Calculated properties

- S atom at the [1-100]-axis symmetric tilt grain boundary on the (11-21) plane of hcp Ru, one solute atom per 0.84 nm²: RPBE (remark: the same calculation in r2SCAN missed its lab check) segregation energy at the preferred site with respect to the substitutional position in bulk Ru (negative = exothermic) -1.26 eV
- zinc-blende BP, Sb(P), neutral, 1e20 defects/cm³: PBEsol (partly with r2SCAN force constants) + T-matrix and Boltzmann transport (remark: the same calculation in r2SCAN missed its lab check) phonon thermal conductivity at 300 K with mean free paths limited to 20 nm by boundary scattering 26.9 W m⁻¹ K⁻¹, phonon thermal conductivity at 300 K with mean free paths limited to 100 nm by boundary scattering 59.2 W m⁻¹ K⁻¹, phonon thermal conductivity at 300 K with mean free paths limited to 1000 nm by boundary scattering 93.9 W m⁻¹ K⁻¹
- bare TiN(100) vs. a-SiO2, σ(OH) = 4.1 nm⁻², initial uptake of (1-ethyl-1,4-cyclohexadiene)(ethylbenzene)ruthenium after the inhibitor (dimethylamino)trimethylsilane (100 Pa; a full layer wherever it stays), precursor at 10 Pa: transition-state theory on r2SCAN+rVV10 (no better than guessing on published processes) (remark: this method missed its lab check on sticking probabilities; first steps on ideal surfaces, not a film's selectivity; one patch of a glass that a learned potential made; the limits are for a further step that takes 1 s or no time; the reference surface relaxed to a lower form; the slab has a lower form; this approach missed its lab check on selectivity; uptake on SiO2 is rough; uptake on TiN(100) may be too low) lower-bound estimate of the decadic logarithm of the uptake-rate ratio of TiN(100) to SiO2 at 150 °C 36.1, lower-bound estimate of the decadic logarithm of the uptake-rate ratio of TiN(100) to SiO2 at 250 °C 29.3, log10(r_TiN(100)/r_SiO2) upper bound (150 °C) 39.5, log10(r_TiN(100)/r_SiO2) upper bound (250 °C) 32.6
- interstitial O in a stack of monoclinic HfO2(010) between TiN(001) electrodes with 7.5 more O per nm², 2.4 Å inside the electrode from interface 1, 9.4×10¹³ per cm²: DFT (r2SCAN) (remark: one site in one model; the defect moves or rebonds away from this site; includes a wider rearrangement of the stack; not checked against measurements) formation energy at the metal gate Fermi level, chemical potential from O2 molecules -0.70 eV
- Gd-substituted Ga0.75Sc0.25N in the zinc blende structure, with a Gd cation site fraction of 12.5%, stress-free, one quasi-random Ga30Sc12Gd6N48 cell: r2SCAN+rVV10 (remark: not checked against measurements) a-axis lattice parameter 4.683 Å
- bare β-Si3N4(0001), surface Si atom (bonded to 3 N, and to Cl of the adsorbate; 0.3 Å below the adsorbate-free surface's top heavy atom) beside intact adsorbed SiMe3Cl, coverage 0.67 per nm²: HSE06 ΔSCF on r2SCAN+rVV10 geometries (remark: its lab check passed, but had no case like this; the surface is metastable, as it has a lower form; at best metastable, as a reacted form is lower) Si 2p3/2 XPS peak position on a binding-energy scale zeroed at the adsorbate-free surface's vacuum level and calibrated with one measured line 107.30 eV, Si 2p3/2 binding energy shift relative to the substrate peak 0.49 eV
- SiMe3(OEt) adsorbed on bare Cu2O(111), coverage 0.81 per nm², intact: ωB97M-V//r2SCAN+rVV10 (remark: not checked against measurements) E_slab+ads − E_slab − E_ads,free -1.41 eV
- theta-Al2O3, nearest-neighbor N(O)–V(Al) pair, in its lowest form at each charge: DFT (r2SCAN) (remark: the supercell may bias an open shell's anisotropy; not checked against measurements) dE_f/dε for biaxial strain in the (001) plane, tension positive, q = 0 105 meV/%, slope of defect formation energy vs. axial tensile strain, uniaxial stress in the [100] direction, q = 0 50 meV/%
- hydroxylated (001) surface of anatase TiO2, carrying 4.7 terminal OH per nm², with 4.7 HCl per nm² adsorbed, removal of one surface atom as H2O(g), 1.28 nm² cell: rev-vdW-DF2//r2SCAN+rVV10 (remark: not checked against measurements; an upper bound) ΔE_removal at the most favorable site found, with any ligands drawn from the surface 1.20 eV
- substitutional fluorine impurity (F_O) in amorphous In-Ga-Zn-O of composition In:Ga:Zn = 1:4:1, at an O site originally bonded to Ga at 1.81 Å, Ga at 1.91 Å, In at 2.12 Å, Fermi level at the conduction band minimum, against ½F2 and ½O2: DD-PBE0 (remark: a learned potential made the glass; not checked against measurements; one site in one model) E^f (q = +1) -0.46 eV, E^f (q = -1) 0.34 eV
- cubic Pt (Fm-3m), self-supporting film (orientation (111), thickness 1.13 nm), 5 atomic layers: DFT (PBEsol) N(E_F) 2.65 states/(eV atom)
- GaN(10-10) surface with every top-layer Ga capped by one NH2 and every top-layer N capped by one H, reaction NH2* + aniline → NHPh* + NH3 (surface group's replacement), 0.99 nm² cell: rev-vdW-DF2//r2SCAN+rVV10 (remark: not checked against measurements) E_a (relative to the adsorbed state) 1.51 eV, E_TS − E(separated reactants) 0.88 eV, reverse activation energy from the adsorbed products 1.45 eV, effective energy barrier including the desorption step (largest climb from any state to any later state) 1.51 eV